The H_i–F_O center in HfSiO4 (I41/amd) (charge -1, spin 1/2, about C1 symmetry, nucleus: O with 1 Si at 1.67 Å and 2 Hf at 2.09 to 2.14 Å, 4.73 Å from the atom with the most spin) was studied in HSE (remark: this charge is never the stable one), where its principal ¹⁷O hyperfine value (smallest in size) equals -7.59 MHz, its principal ¹⁷O hyperfine value (middle in size) equals -7.69 MHz, its principal ¹⁷O hyperfine value (largest in size) equals -10.4 MHz and its core-polarization part of the isotropic ¹⁷O hyperfine coupling equals 0.50 MHz.
Within r2SCAN on HSE06 geometries, the O_i–Zr_Hf center in monoclinic HfO2 (P21/c) (charge -1, spin 1/2, about C1 symmetry, nucleus: O with 3 Hf at 2.05 to 2.10 Å, 4.44 Å from the atom with the most spin) (remark: this charge is never the stable one) is found to have a quadrupole coupling eQVzz/h of ¹⁷O of -0.68 MHz and a net spin on the atom (in its Voronoi cell) of 0.021 electrons.
Within PW6B95-D3(BJ)//ωB97X-D3(BJ), the bimolecular gas-phase abstraction step H + CoH(PF3)4 → Co(PF3)4 + H2 (remark: the same calculation in ωB97M-V missed its lab check on activation energies; part of the path wasn't followed, so the barrier may be higher) is found to have an activation enthalpy at 298 K (from separated reactants, doublet path) of -81.7 kJ/mol.
the surface reaction SiH4(ads) → SiH3(ads) + H(ads) on Co/Si-terminated CoSi(100) initially covered with CO at 3.4 per nm² (1.17 nm² of surface per periodic cell) was studied in rev-vdW-DF2 (remark: not checked against measurements; it may split as it lands), where its reaction energy (each species adsorbed separately) equals -0.30 eV.